DFT results

## CuSn4 (#68)
PBE results
remark: doubtful: it includes the strain energy of another functional's geometry
formation enthalpy: 0.04 eV per atom

## RuPt (P-6m2)
r2SCAN results
lattice constant a: 2.754 Å
c-axis length: 4.406 Å
calculated density: 16.99 g/cm³
mean NN distance: 2.717 Å
shortest interatomic distance: 2.717 Å